Sb2GaPAs2 (Imm2) | DFT-PBEsol | formation energy from the elements 0.00 eV per atom
Hg2Mg3S4Se (I-4m2) | DFT (r2SCAN) | CBM effective mass 0.20 mₑ
C5H10N2O7P2 (P-1), at 6 GPa | r2SCAN+D3(BJ) | computed band gap Eg 5.06 eV
PtSnVTe6 (Cm) | DFT-PBEsol | formation energy from the elements -0.25 eV per atom
W3Ag2Ni (P4/mmm) | HSE03 | V/N 15.1 A^3/atom
Ge2N2O (Imm2), +2% biaxial strain in the (100) plane | DFT-PBEsol | direction-averaged hole mass mh (harmonic mean) 1.309 mₑ | E_strain 5.527 meV atom⁻¹ | ⟨σ∥⟩ (tension positive) 3.462 GPa
SnSeTe (C2/m), -0.5% biaxial strain in the (100) plane | DFT (r2SCAN) (remark: doubtful: the average over energy may be far from the value at the Fermi level itself, and can even change the other way) | density of states N(E) averaged over approximately EF ± 0.2 eV 0.363 states/eV per atom
Al5Cu3Ru (I-4m2) | hybrid DFT (HSE06) | density of states N(E) averaged over approximately EF ± 0.2 eV 0.338 states/eV per atom
ZnSnO3 (P4/mbm) | rigid-ion Morse (force field) | lowest optical-branch frequency at the BZ center (negative for an imaginary mode) -151.8 cm-1
Cd2Mg2S3Se (R3m) | DFT (r2SCAN) | D_calc 3.744 g/cc | average nearest-neighbor distance 2.493 Å | unit-cell parameter a 4.130 Å | unit-cell parameter c 40.40 Å | mean distance between the cadmium site and the 4 closest atoms 2.556 Å
In4N2PSb (Amm2) | PET-MAD-S 1.6 (machine-learned potential) | arithmetic mean of the Voigt and Reuss shear moduli 28.41 GPa | Young's modulus (Voigt–Reuss–Hill average) 76.20 GPa | Poisson's ratio from the Hill-averaged bulk and shear moduli 0.341 | Vickers hardness (empirical model) 4.290 GPa | polycrystalline P-wave velocity 4.414 km/s | transverse elastic wave velocity in the polycrystal 2.168 km/s
MnPtCo2 (Pmmm) | DFT-PBEsol (remark: not the ground state) | V/N 11.5 A^3/atom
Co2Ru3 (I4/mmm) | DFT-PBEsol | V/N 12.2 A^3/atom
TaVSi (I4/mmm) | DFT-PBEsol | density of states N(E) averaged over approximately EF ± 0.2 eV 0.846 states/eV per atom
Mg8SeTe7 (Pmm2), +4.5% uniaxial strain along [010] | DFT-PBEsol | V/N 32.7 A^3/atom
SnHgCu2STe3 (Cm), +3% uniaxial strain along [010], other dimensions held | hybrid DFT (HSE06) (remark: doubtful) | computed band gap Eg 0.32 eV